| Crystal | System | Functional | Remark | Segregation energy at the most favourable site relative to the corresponding bulk NiSi site, negative if bound [eV] |
|---|---|---|---|---|
| substitutional S (Ni site) at the (101) twin boundary of NiSi in the MnP structure | solute concentration per unit boundary area: 0.99 nm⁻² | DFT-PBEsol | not checked against measurements; a lower structure may exist | -1.70 |